Q: What does HSE give for an O dangling bond (backed by one Si) near the interface of SiO2 on Si(110) (5.8 Å into the amorphous SiO2 from interface 1) (remark: one site in one model)?
A: The net spin moment (charge state 0) is 1 μB, the length of the O atom's shortest bond, to Si (charge state 0) is 1.651 Å, the intrinsic atomic orbital (IAO) charge of the O atom (charge state 0) is -0.50 e and the largest Hirshfeld spin of one atom, on O (charge state 0) is 0.87 μB.

Q: What does HSE give for N substituting for O, with H added, near the a-HfO2/a-InGaZn4O7 interface (0.5 Å into the amorphous InGaZn4O7 from interface 1) (remark: one site in one model; the passivant doesn't stay bonded at the defect; its depth differs with its charge)?
A: The net spin moment (charge state +4) is 0.00 μB.

Q: What does HSE give for a V_O centre in the near-interface region of the SiO2/4H-SiC(11-20) system (3.1 Å into the amorphous SiO2 from interface 1, at a site bonded to 2 Si) (remark: one site in one model)?
A: The net spin moment (charge state 0) is 0.00 μB and the shortest distance across the vacancy, Si-Si (charge state 0) is 2.39 Å.

Q: What does HSE give for an O vacancy with added S near the interface of amorphous SiO2 on amorphous InGaZnO4 (model 2) (0.4 Å into the amorphous SiO2 from interface 1) (remark: one site in one model)?
A: The net spin moment (charge state +3) is 1 μB, the length of the S atom's shortest bond, to O (charge state +3) is 1.584 Å, the intrinsic atomic orbital (IAO) charge of the S atom (charge state +3) is 0.51 e and the largest Hirshfeld spin of one atom, on S (charge state +3) is 0.68 μB.

Q: What does HSE give for an adatom of Au on free-standing monolayer GaTe (remark: the same atoms are lower as another defect; such sites, shapes and spins missed their lab check)?
A: The net spin moment (charge +1) is 0.0 μB, the distance from the Au atom to its nearest neighbour, Ga (charge +1) is 2.50 Å, the height of the Au atom above the sheet's outer atomic plane (charge +1) is 0.54 Å, the Bader charge of the Au atom (charge +1) is -0.28 e, the net spin moment (charge 0) is 1 μB and the distance from the Au atom to its nearest neighbour, Ga (charge 0) is 2.56 Å.

Q: What does HSE give for an N vacancy near the interface of Si3N4 on the polar faces of GaN (6.0 Å into the GaN from interface 2, the N face, (000-1), of GaN against Si3N4, at a site bonded to 4 Ga) (remark: one site in one model)?
A: The net spin moment (charge state +2) is 1 μB, the shortest distance across the vacancy, Ga-Ga (charge state +2) is 3.44 Å and the largest Hirshfeld spin of one atom, on Ga (charge state +2) is 0.15 μB.

Task: estimate the HSE result for substitutional Re on the Mo site with an adjacent H adatom in freestanding single-layer 2H-MoTe2 (remark: the same atoms are lower as another defect; the spin is unsure; such sites, shapes and spins missed their lab check).
Answer: net spin moment (charge 0) 2 μB

Task: estimate the HSE result for Nb_W in free-standing monolayer 2H-WSe2 under 2% biaxial compressive strain (remark: such sites, shapes and spins missed their lab check).
Answer: net spin moment (charge 0) 1 μB, distance from the Nb atom to its nearest neighbour, Se (charge 0) 2.55 Å, Bader charge of the Nb atom (charge 0) 1.47 e, net spin moment (charge -1) 0.0 μB, distance from the Nb atom to its nearest neighbour, Se (charge -1) 2.55 Å and Bader charge of the Nb atom (charge -1) 1.46 e

Q: What does HSE06-D3(BJ) on r2SCAN+rVV10 geometries give for an isolated N atom on free-standing pristine single-layer 1H-WS2 (where it lands)?
A: The net spin moment is 1 μB and the calculated gap between the filled and empty levels at Γ (in a periodic sheet of 81 atoms) is 1.50 eV.

Task: estimate the HSE result for oxygen vacancy near the a-HfO2/a-SiO2 interface (3.1 Å into the amorphous SiO2 from interface 1, at a site bonded to 2 Si) (remark: one site in one model).
Answer: net spin moment (charge state +2) 0.00 μB and shortest distance across the vacancy, Si-Si (charge state +2) 4.19 Å

Task: estimate the HSE result for W on Te's site in free-standing monolayer 2H-WTe2 (remark: such sites, shapes and spins missed their lab check).
Answer: net spin moment (charge +1) 1 μB, net spin moment (charge 0) 0.0 μB and net spin moment (charge -1) 1 μB

Q: What does HSE give for substitutional defect P_S in an unsupported 1T-SnS2 sheet one monolayer thick (remark: such sites, shapes and spins missed their lab check)?
A: The net spin moment (charge 0) is 1 μB, the distance from the P atom to its nearest neighbour, Sn (charge 0) is 2.56 Å, the Bader charge of the P atom (charge 0) is -0.54 e, the net spin moment (charge -1) is 0.0 μB, the distance from the P atom to its nearest neighbour, Sn (charge -1) is 2.54 Å and the Bader charge of the P atom (charge -1) is -0.68 e.

Q: What does HSE give for substitutional Nb on the W site with an adjacent H adatom in freestanding single-layer 2H-WS2 (remark: the same atoms are lower as another defect; such sites, shapes and spins missed their lab check)?
A: The net spin moment (charge -1) is 1 μB, the distance from the Nb atom to its nearest neighbour, S (charge -1) is 2.44 Å, the Bader charge of the Nb atom (charge -1) is 1.65 e, the distance from the H atom to its nearest neighbour, S (charge -1) is 1.39 Å, the height of the H atom above the sheet's outer atomic plane (charge -1) is 1.13 Å and the Bader charge of the H atom (charge -1) is 0.00 e.

Task: estimate the HSE result for a Si₂Ge≡Ge• centre near the SiO2/relaxed Si0.75Ge0.25(001) interface (0.9 Å into the Si0.75Ge0.25 from interface 1) (remark: one site in one model).
Answer: net spin moment (charge state 0) 1 μB, length of the Ge atom's shortest bond, to Si (charge state 0) 2.399 Å, intrinsic atomic orbital (IAO) charge of the Ge atom (charge state 0) -0.11 e and largest Hirshfeld spin of one atom, on Ge (charge state 0) 0.60 μB

Q: What does HSE give for As_In point defect close to the Al2O3/InAs(001) interface, In-terminated on the InAs side (6.8 Å into the InAs from interface 1, the upper cation-terminated (001) face of InAs against Al2O3, at a site bonded to 4 As) (remark: one site in one model)?
A: The net spin moment (charge state +1) is 1 μB, the length of the As atom's shortest bond, to As (charge state +1) is 2.502 Å, the intrinsic atomic orbital (IAO) charge of the As atom (charge state +1) is 0.26 e and the largest Hirshfeld spin of one atom, on As (charge state +1) is 0.18 μB.

Q: What does HSE give for oxygen vacancy near the a-HfO2/a-InGa3Zn2O8 interface (3.0 Å into the amorphous HfO2 from interface 2, at a site bonded to 3 Hf) (remark: one site in one model)?
A: The net spin moment (charge state +1) is 1 μB, the shortest distance across the vacancy, Hf-Hf (charge state +1) is 3.65 Å and the largest Hirshfeld spin of one atom, on Hf (charge state +1) is 0.34 μB.

Q: What does HSE give for an O vacancy near the interface of SiO2 on the polar faces of GaN (4.8 Å into the amorphous SiO2 from interface 2, the N face, (000-1), of GaN against SiO2, at a site bonded to 2 Si) (remark: one site in one model)?
A: The net spin moment (charge state +2) is 0.00 μB and the shortest distance across the vacancy, Si-Si (charge state +2) is 4.12 Å.

Q: What does HSE give for Ni on Se's site in free-standing monolayer 1T-PtSe2 (remark: such sites, shapes and spins missed their lab check)?
A: The net spin moment (charge -2) is 2 μB, the distance from the Ni atom to its nearest neighbour, Pt (charge -2) is 2.44 Å and the Bader charge of the Ni atom (charge -2) is 0.61 e.

Task: estimate the HSE06+D3(BJ) result for a near-interface O dangling bond back-bonded to three Hf for amorphous HfO2 on monolayer MoS2 (1.5 Å into the amorphous HfO2 from interface 2) (remark: one site in one model; the defect moves or rebonds away from this site).
Answer: net spin moment (charge state +1) 0.00 μB, length of the O atom's shortest bond, to O (charge state +1) 1.463 Å and intrinsic atomic orbital (IAO) charge of the O atom (charge state +1) -0.45 e

Task: estimate the HSE result for N on O's site with added H near the interface of amorphous Al2O3 on amorphous InGaZnO4 (2.7 Å into the amorphous InGaZnO4 from interface 2) (remark: one site in one model).
Answer: net spin moment (charge state 0) 0.00 μB

Task: estimate the r²SCAN result for an extra Al atom in amorphous SiOₓ with x = 1.75 (charge +1, mean over cells) (remark: the glass is a bond-switching model).
Answer: net spin moment (at the start of migration) 0 μB, distance from Al to its nearest atom (at the start of migration) 1.69 Å and strain energy of the glass (at the start of migration) 6.80 eV

Q: What does HSE give for substitutional defect Mg_Sn in an unsupported 1T-SnSe2 sheet one monolayer thick (remark: such sites, shapes and spins missed their lab check)?
A: The net spin moment (charge +2) is 0.0 μB, the distance from the Mg atom to its nearest neighbour, Se (charge +2) is 2.63 Å, the Bader charge of the Mg atom (charge +2) is 1.65 e, the net spin moment (charge +1) is 1 μB, the distance from the Mg atom to its nearest neighbour, Se (charge +1) is 2.59 Å and the Bader charge of the Mg atom (charge +1) is 1.64 e.

Q: What does HSE give for Sn substituting for Ga, with H added, near the a-Al2O3/a-InGa3Zn2O8 interface (2.2 Å into the amorphous InGa3Zn2O8 from interface 1) (remark: one site in one model)?
A: The net spin moment (charge state +2) is 0.00 μB.

Q: What does HSE give for Zn on In's site in free-standing monolayer InSe (remark: such sites, shapes and spins missed their lab check)?
A: The net spin moment (charge +1) is 0.0 μB, the distance from the Zn atom to its nearest neighbour, Se (charge +1) is 2.39 Å, the Bader charge of the Zn atom (charge +1) is 0.80 e, the net spin moment (charge 0) is 1 μB, the distance from the Zn atom to its nearest neighbour, Se (charge 0) is 2.44 Å and the Bader charge of the Zn atom (charge 0) is 0.68 e.

Q: What does HSE give for a dangling bond on an N atom bonded to two Si, near the Si3N4–Si(111) interface (3.1 Å into the amorphous Si3N4 from interface 2) (remark: one site in one model)?
A: The net spin moment (charge state -1) is 0.00 μB, the length of the N atom's shortest bond, to Si (charge state -1) is 1.75 Å and the intrinsic atomic orbital (IAO) charge of the N atom (charge state -1) is -1.11 e.

Task: estimate the HSE result for In vacancy with added H near the amorphous HfO2/amorphous In3GaZn2O8 interface (3.2 Å into the amorphous In3GaZn2O8 from interface 1) (remark: one site in one model).
Answer: net spin moment (charge state -2) 0.00 μB, length of the H atom's shortest bond, to O (charge state -2) 0.967 Å and intrinsic atomic orbital (IAO) charge of the H atom (charge state -2) 0.39 e

Q: What does HSE give for an In DB (neighbors: 2 P, 1 O) near the Al2O3/InP(001) interface (In-terminated InP) (0.3 Å into the InP from interface 2, the lower cation-terminated (001) face of InP against Al2O3) (remark: one site in one model)?
A: The net spin moment (charge state 0) is 1 μB, the length of the In atom's shortest bond, to O (charge state 0) is 2.169 Å, the intrinsic atomic orbital (IAO) charge of the In atom (charge state 0) is 0.55 e and the largest Hirshfeld spin of one atom, on In (charge state 0) is 0.40 μB.

Task: estimate the HSE result for a near-interface Ge2O≡Ge• center with added F in SiO2/Ge(001) (0.6 Å into the Ge from interface 1) (remark: one site in one model).
Answer: net spin moment (charge state 0) 0.00 μB, length of the F atom's shortest bond, to Ge (charge state 0) 1.759 Å and intrinsic atomic orbital (IAO) charge of the F atom (charge state 0) -0.54 e

Task: estimate the HSE result for a threefold-coordinated Ga atom with one dangling bond and three As neighbours, near the interface between Al2O3 and In0.5Ga0.5As(110) (1.1 Å into the In0.5Ga0.5As from interface 1, the upper (110) face of In0.5Ga0.5As against Al2O3) (remark: one site in one model).
Answer: net spin moment (charge state 0) 1 μB, length of the Ga atom's shortest bond, to As (charge state 0) 2.462 Å, intrinsic atomic orbital (IAO) charge of the Ga atom (charge state 0) -0.04 e and largest Hirshfeld spin of one atom, on Ga (charge state 0) 0.36 μB

Task: estimate the r2SCAN+rVV10 result for a single S atom on freestanding pristine hexagonal 2L-SiO2 (where it lands).
Answer: net spin moment 2 μB

Task: estimate the HSE result for H_i point defect near the interface of a-HfO2 on a-In2O3 (0.5 Å into the amorphous HfO2 from interface 2, bonded to 1 O at charge +1, bonded to 2 In at charge -1) (remark: one site in one model; its depth differs with its charge).
Answer: net spin moment (charge state -1) 0.00 μB, length of the H atom's shortest bond, to In (charge state -1) 1.716 Å and intrinsic atomic orbital (IAO) charge of the H atom (charge state -1) -0.17 e

Q: What does r²SCAN give for one excess Cu atom in hydrogenated a-Si with 10% H (charge -1, mean over cells' lowest sites) (remark: a learned potential made the glass)?
A: The net spin moment is 0 μB.